Simulation summary

PBEsol ΔSCF on r2SCAN+rVV10 geometries run on clean (-111) face of HfO2 in the monoclinic phase, Hf atom (bonded to 4 N, and to 2 O of the surface) of intact adsorbed Hf(NEtMe)4, 0.76 nm⁻² coverage (remark: not checked against measurements; less sure for a transition metal in a compound) finished: Hf 4f7/2 binding energy shift relative to Hf bonded to 4 N in gas-phase Hf(NEtMe)4 = 0.49 eV